Relaxed structures from a DFT study of a C vacancy near the interface of SiO2 on 4H-SiC(1-100)

They can include metastable forms and reference structures, such as a clean host or a free molecule. Learned potentials proposed many of the starting structures, and made any amorphous part.

A periodic cell (C159H8O138Si224, charge -2), relaxed in HSE06:
529
Lattice="12.3112 10.0772 0 -12.3112 10.0772 0 -0.1149 0.7693 25.09" pbc="T T T"
Si -4.682 5.167 0.195
Si 4.533 5.277 0.188
C -4.54 7.073 0.209
C 7.771 7.071 0.215
C -7.697 7.194 0.164
C 4.616 7.191 0.168
H -9.27 10.029 0.191
H 3.047 10.025 0.186
Si -4.683 15.244 0.202
Si 4.532 15.357 0.183
Si 1.484 5.294 0.333
C 1.498 7.184 0.253
Si 1.483 15.371 0.33
C 1.496 17.261 0.253
Si -1.558 5.144 0.369
C -1.563 7.036 0.378
Si -1.559 15.221 0.374
C -1.563 17.113 0.382
Si 3.031 2.783 1.135
C -3.156 4.539 1.138
Si -9.247 7.761 1.146
Si -6.138 7.77 1.069
Si 3.065 7.76 1.146
Si 6.174 7.768 1.072
Si 3.034 12.861 1.127
C -3.156 14.617 1.144
C -6.231 14.652 1.063
C 6.079 14.653 1.055
Si -0.011 2.647 1.178
Si -3.119 2.694 1.246
C -0.006 4.534 1.186
C 3.041 4.677 1.194
Si -3.091 7.755 1.214
Si -0.025 7.758 1.198
Si 9.221 7.754 1.219
C -9.262 9.629 1.213
C -0.07 9.637 1.209
C 3.053 9.628 1.209
C 9.2 9.65 1.202
C -6.136 9.653 1.176
C -3.113 9.651 1.197
C 6.177 9.652 1.177
Si -0.01 12.725 1.172
Si -6.209 12.767 1.155
Si -3.122 12.772 1.245
Si 6.104 12.767 1.15
C -0.005 14.612 1.188
C 3.04 14.755 1.191
Si -0.025 17.836 1.202
C -0.07 19.714 1.214
C 1.535 2.085 2.042
Si -7.712 10.278 2.039
Si 4.6 10.278 2.036
C -7.756 12.177 2.012
C 1.538 12.162 2.032
C 4.556 12.177 2.007
C -1.562 2.078 2.087
Si -10.805 10.27 2.062
Si -4.641 10.265 2.108
Si -1.581 10.261 2.112
Si 1.508 10.269 2.054
Si 7.672 10.265 2.11
Si 10.73 10.262 2.119
C -4.674 12.162 2.08
C -1.561 12.156 2.079
C 7.638 12.161 2.076
Si -6.196 5.215 2.881
Si -3.126 5.208 2.928
Si 6.116 5.214 2.889
C -6.157 7.114 2.86
C 3.062 7.134 2.926
C 6.157 7.113 2.864
Si -3.127 15.286 2.933
C 3.059 17.213 2.927
Si -0.023 5.197 2.962
Si 3.052 5.247 2.961
C -3.098 7.105 2.958
C -0.02 7.098 2.95
Si -0.023 15.276 2.962
Si 3.051 15.326 2.958
C -3.097 17.182 2.964
C -0.02 17.176 2.955
Si 1.516 2.703 3.831
C -4.666 4.591 3.801
C -1.579 4.588 3.821
C 1.519 4.592 3.843
C 4.592 4.596 3.812
Si -7.702 7.749 3.794
Si -4.642 7.732 3.823
Si -1.558 7.727 3.849
Si 1.52 7.742 3.834
Si 4.611 7.747 3.794
Si 7.67 7.731 3.829
C -10.806 9.632 3.834
C -7.71 9.637 3.813
C 1.508 9.631 3.824
C 4.602 9.636 3.81
Si -7.737 12.783 3.808
Si -4.657 12.78 3.843
Si -1.563 12.778 3.841
Si 1.522 12.781 3.818
Si 4.577 12.783 3.803
Si 7.657 12.78 3.838
C -4.663 14.668 3.812
C -1.578 14.666 3.824
C 1.518 14.671 3.846
C 4.591 14.674 3.807
Si 1.519 17.822 3.838
Si -1.564 2.7 3.853
C -4.638 9.621 3.856
C -1.568 9.617 3.86
C 7.675 9.619 3.859
C 10.743 9.617 3.868
Si -1.557 17.807 3.854
Si -0.025 0.184 4.741
C -0.024 2.079 4.723
Si -9.258 10.258 4.711
Si -6.183 10.261 4.721
Si -3.101 10.256 4.742
Si -0.023 10.258 4.726
Si 3.054 10.256 4.704
Si 6.129 10.259 4.719
C -9.262 12.153 4.702
C -6.199 12.154 4.697
C -3.104 12.154 4.713
C -0.018 12.156 4.7
C 3.05 12.153 4.696
C 6.115 12.153 4.69
C 9.2 12.153 4.717
Si 9.209 10.257 4.75
Si -4.651 5.221 5.588
Si -1.571 5.218 5.607
Si 1.51 5.216 5.621
Si 4.593 5.22 5.595
C -7.709 7.119 5.574
C -4.642 7.114 5.591
C -1.561 7.111 5.612
C 1.517 7.113 5.606
C 4.604 7.117 5.573
C 7.672 7.111 5.599
Si -4.649 15.296 5.602
Si -1.571 15.299 5.609
Si 1.508 15.301 5.625
Si 4.592 15.3 5.589
C -1.56 17.189 5.619
C 1.515 17.195 5.614
Si -0.043 2.7 6.513
C -3.115 4.591 6.468
C -0.033 4.589 6.488
C 3.057 4.589 6.494
Si -6.174 7.741 6.48
Si -3.1 7.742 6.497
Si -0.026 7.736 6.506
Si 3.063 7.732 6.484
Si 6.135 7.735 6.484
C -9.259 9.624 6.482
C -6.177 9.629 6.484
C -3.092 9.629 6.501
C -0.022 9.625 6.49
C 3.051 9.623 6.475
C 6.134 9.623 6.483
C 9.218 9.626 6.511
Si -9.27 12.775 6.479
Si -6.19 12.773 6.473
Si -3.094 12.776 6.49
Si -0.025 12.779 6.475
Si 3.047 12.776 6.47
Si 6.128 12.775 6.462
Si 9.215 12.777 6.501
C -6.188 14.661 6.473
C -3.102 14.666 6.488
C -0.039 14.669 6.5
C 3.055 14.667 6.492
C 6.121 14.664 6.464
Si -3.099 17.817 6.504
Si -0.028 17.82 6.516
Si 3.063 17.815 6.489
C -0.027 19.706 6.509
C -7.733 12.149 7.337
C 4.589 12.146 7.319
C 7.661 12.15 7.346
C -4.64 12.152 7.335
C 1.504 12.15 7.347
C -1.576 2.095 7.407
C 1.509 2.072 7.367
Si 4.591 10.249 7.357
Si -10.797 10.258 7.388
Si -7.72 10.256 7.365
Si -4.633 10.26 7.376
Si -1.551 10.259 7.395
Si 1.512 10.254 7.374
Si 7.675 10.257 7.377
Si 10.752 10.283 7.413
C -1.542 12.16 7.368
Si -3.098 5.236 8.245
C -6.166 7.111 8.242
C 6.141 7.101 8.246
Si 6.128 15.296 8.238
Si -0.053 5.226 8.269
Si 3.053 5.209 8.286
C -3.104 7.125 8.261
C -0.029 7.117 8.278
C 3.066 7.105 8.261
Si -6.187 15.285 8.251
Si -3.101 15.296 8.277
Si -0.052 15.3 8.291
Si 3.056 15.293 8.281
C -3.097 17.188 8.273
C -0.034 17.19 8.293
C 3.068 17.184 8.268
Si 1.506 2.681 9.147
C -4.65 4.588 9.092
C -1.588 4.648 9.146
C 1.488 4.574 9.143
Si -7.684 7.729 9.144
Si 1.517 7.73 9.144
Si 4.617 7.711 9.148
C -7.708 9.61 9.123
C -4.622 9.628 9.139
C 1.509 9.619 9.146
C 4.597 9.599 9.117
C 7.679 9.613 9.137
Si -7.726 12.77 9.107
Si -4.627 12.769 9.109
Si 1.491 12.764 9.12
Si 4.592 12.774 9.073
Si 7.66 12.773 9.12
C -4.649 14.663 9.11
C 1.491 14.658 9.145
C 4.603 4.581 9.169
Si -4.631 7.747 9.151
Si -1.574 7.727 9.196
Si 7.672 7.733 9.153
C -10.794 9.611 9.159
C -1.543 9.622 9.161
C 10.76 9.625 9.182
Si -1.54 12.782 9.159
C -1.581 14.679 9.221
C 4.606 14.662 9.158
Si -1.579 17.82 9.193
Si 1.522 17.812 9.154
Si -1.582 2.766 9.271
C -6.191 12.142 9.914
C -3.07 12.146 9.947
C 3.054 12.111 9.899
C 6.099 12.138 9.942
C 0.002 2.05 10.021
Si -9.239 10.224 10.022
Si 3.062 10.212 10.004
Si -6.167 10.265 9.997
Si -3.079 10.271 10.038
Si 6.131 10.257 9.982
Si 9.211 10.265 10.046
C -9.256 12.118 9.989
C 9.154 12.129 10.017
Si -0.019 10.252 10.077
C -0.002 12.162 10.089
Si -0.01 20.343 10.079
Si -4.67 5.23 10.844
Si 1.487 5.205 10.916
C -7.642 7.104 10.924
C -4.626 7.125 10.924
C 1.526 7.101 10.904
C 4.651 7.082 10.933
C 7.674 7.122 10.931
Si -4.667 15.293 10.876
Si 1.477 15.308 10.913
C 1.525 17.201 10.932
Si -1.605 5.155 11.007
Si 4.644 5.171 10.991
C -1.597 7.112 10.989
Si -1.611 15.316 11.05
Si 4.644 15.289 10.97
C -1.594 17.223 11.002
Si -0.558 2.954 11.559
Si 3.032 12.766 11.594
C 6.138 9.673 11.74
Si -9.257 12.71 11.745
Si -6.122 12.715 11.68
Si -3.118 12.708 11.741
Si 6.063 12.741 11.697
C 3.026 14.655 11.728
C 3.013 4.516 11.758
C -3.231 4.581 11.834
Si -0.024 7.716 11.798
Si 3.093 7.669 11.766
Si -6.121 7.803 11.82
Si 6.162 7.799 11.815
C 3.076 9.549 11.787
C -9.209 9.565 11.811
C -6.156 9.658 11.75
C -3.062 9.664 11.813
C 9.225 9.676 11.834
Si 9.225 12.791 11.777
C -3.205 14.595 11.815
C 6.185 14.616 11.838
Si 3.123 17.769 11.773
Si -0.018 17.852 11.813
C -0.004 4.685 11.931
Si -3.114 7.803 11.855
C -0.007 9.594 11.87
Si -0.014 12.813 11.906
C -6.106 14.609 11.855
C -0.044 14.716 11.926
Si -3.147 17.883 11.866
C 0.013 19.732 11.898
O -10.516 11.92 12.533
C -4.628 12.135 12.462
Si 4.594 10.269 12.631
Si -4.625 10.381 12.623
C 1.614 12.117 12.63
C -7.709 12.153 12.568
C 4.505 12.158 12.573
C 7.585 12.193 12.616
Si 1.568 10.211 12.668
Si -10.693 10.27 12.672
Si -7.666 10.273 12.659
Si 7.652 10.331 12.659
C -1.567 12.139 12.663
C -1.618 2.043 12.768
Si -1.546 10.273 12.758
Si 10.763 10.28 12.791
O -3.687 5.003 13.162
O 3.203 6.885 13.216
O -3.64 14.796 13.202
O 3.282 16.985 13.222
O 0.031 7.069 13.313
O -0.058 17.177 13.309
Si 3.003 5.277 13.436
O -5.91 7.49 13.447
O 6.336 7.546 13.444
Si 2.98 15.397 13.429
O -3.318 7.569 13.493
Si 7.112 14.524 13.51
O -3.377 17.574 13.484
Si 0.145 5.465 13.61
Si -5.231 14.433 13.587
Si 0.083 15.58 13.605
H -1.679 12.535 13.681
H -1.596 2.459 13.777
O 2.115 12.591 13.916
O 7.296 12.915 13.858
H 4.636 9.828 14.04
O -4.685 9.731 14.142
H -7.647 9.815 14.064
Si 3.755 12.842 14.1
O 4.162 4.492 14.238
O 1.603 5.08 14.225
O 1.723 9.748 14.216
O 7.625 9.698 14.164
O -10.608 9.851 14.234
Si -7.549 13.024 14.157
O 1.561 15.317 14.188
Si -4.637 8.118 14.295
Si 7.635 8.066 14.316
O -1.483 9.834 14.347
O 3.987 14.466 14.307
O 10.797 9.774 14.359
O -5.97 13.202 14.432
O -0.897 5.099 14.796
O -0.926 15.182 14.803
O -5.462 15.486 14.834
O -5.738 5.103 14.854
O -8.297 12.283 15.38
O 4.182 12.175 15.486
Si -10.554 9.083 15.65
O 2.79 7.792 15.738
Si 1.748 9.037 15.655
O 2.804 17.915 15.7
O -4.653 7.848 15.901
O 7.671 7.859 15.927
Si -1.134 9.435 15.872
Si -1.128 19.505 15.887
O 0.23 8.554 15.963
O 0.251 18.645 15.962
Si -6.173 15.345 16.289
Si -1.014 4.717 16.355
O -7.259 6.475 16.443
O 5.11 6.524 16.41
Si -1.014 14.78 16.361
Si 6.056 15.277 16.366
O -1.328 3.133 16.466
O -1.327 13.197 16.46
O -2.354 8.701 16.606
O -2.331 18.778 16.655
Si -8.323 7.621 16.794
Si 3.999 7.595 16.808
O 2.252 10.132 16.756
O -10.046 10.154 16.765
O -0.82 10.722 16.784
O 11.511 10.74 16.756
Si -8.203 13.033 16.817
O -6.921 13.996 16.815
Si 4.151 12.956 16.901
O -2.25 5.478 17.04
O 5.419 13.922 16.979
O 2.885 3.97 17.082
O -7.679 9.118 17.052
O 4.61 9.101 17.086
O 2.895 13.962 17.054
O -2.238 15.543 17.067
O 0.372 4.985 17.186
Si -3.813 8.377 17.212
Si 8.51 8.376 17.237
O 0.396 15.031 17.161
O -4.946 5.306 17.259
O -4.954 15.343 17.322
Si -0.631 2.066 17.456
Si -0.645 12.132 17.464
O 0.911 2.479 17.698
Si -8.709 10.244 17.683
Si 3.559 10.199 17.717
O 0.899 12.527 17.719
Si 1.481 3.99 17.843
O -8.159 11.761 17.838
Si 1.494 14.028 17.828
O 4.123 11.705 17.938
Si -3.559 5.561 17.982
O -4.53 9.661 17.96
O 7.779 9.659 17.972
Si -3.552 15.628 18.006
O 3.282 7.152 18.201
O 3.247 17.3 18.186
O -3.661 7.167 18.321
O -3.655 17.237 18.337
O -1.277 2.139 18.928
O -1.301 12.231 18.931
O -3.459 4.391 19.124
O 3.18 9.633 19.191
O -9.054 9.704 19.178
O -3.429 14.468 19.156
O 1.78 4.363 19.385
O 1.813 14.425 19.362
Si -8.968 8.118 19.531
Si 3.334 8.053 19.544
Si -4.301 10.226 19.494
Si 8.001 10.229 19.503
O -2.734 9.814 19.647
O 9.569 9.823 19.657
O -4.432 11.887 19.78
O 7.866 11.891 19.778
O -7.507 7.818 20.145
O 4.802 7.81 20.163
Si -3.768 13.353 20.312
Si 8.533 13.36 20.295
O 2.076 7.637 20.444
O -0.614 8.203 20.368
O 2.076 17.81 20.431
O -0.62 18.287 20.366
Si -1.049 2.193 20.528
O -5.309 9.343 20.468
O 6.996 9.343 20.476
Si -1.047 12.276 20.527
Si -1.644 9.41 20.763
Si -1.654 19.487 20.77
Si 1.189 4.369 20.884
Si 1.209 14.452 20.859
O 0.172 3.12 21.02
O 0.175 13.217 20.999
O 0.436 15.873 21.029
O -2.427 2.836 21.071
O 0.388 5.773 21.072
Si 0.616 7.379 21.072
Si -6.214 8.1 21.066
Si 6.099 8.093 21.075
O -0.789 10.763 21.056
O 11.508 10.762 21.071
O -2.422 12.901 21.097
Si 0.629 17.483 21.057
O -5.395 6.706 21.246
O 6.923 6.702 21.252
O -4.546 14.282 21.433
O 7.764 14.292 21.419
O 2.424 14.243 21.946
O 2.418 4.162 21.956
O -2.626 8.995 21.968
O 9.676 8.986 21.971
Si -4.525 5.674 22.161
Si -4.524 15.744 22.169
O -3.085 6.449 22.345
O -3.082 16.516 22.356
O -6.831 8.37 22.528
O 5.489 8.362 22.54
O 0.642 7.919 22.58
O 0.644 17.994 22.576
Si -2.936 7.902 23.082
O -9.372 8.989 23.144
O 2.942 8.986 23.143
Si -2.936 17.972 23.088
Si 2.737 4.517 23.505
Si 2.736 14.597 23.498
Si -7.834 8.942 23.633
Si 4.48 8.938 23.637
O -4.997 5.484 23.713
Si 1.414 8.802 23.668
O -11.546 10.308 23.708
O 0.768 10.309 23.706
O -4.999 15.559 23.721
Si 1.411 18.879 23.667
O 4.089 5.423 23.765
O -7.338 10.503 23.76
O 4.975 10.5 23.761
O 4.085 15.507 23.76
O 1.456 5.43 23.922
O -4.307 8.243 23.926
O 8.006 8.239 23.932
O -1.816 10.949 23.917
O 10.496 10.944 23.921
O -4.659 10.98 23.884
O 7.655 10.976 23.886
O 1.453 15.505 23.918
H -1.624 5.505 24.046
O -1.662 8.112 24.063
H -1.626 15.579 24.051
O -1.66 18.187 24.067
Si -0.328 1.038 24.593
O 2.855 3.269 24.575
Si -0.327 11.116 24.588
Si -6.132 11.198 24.58
Si 6.181 11.195 24.58
Si -3.238 11.285 24.628
Si 9.075 11.282 24.632
O 2.859 13.349 24.567
O -0.092 2.654 24.787
O -0.091 12.732 24.782
O -6.345 12.804 24.765
O 5.967 12.802 24.761
O -3.229 12.905 24.833
O 9.087 12.902 24.834
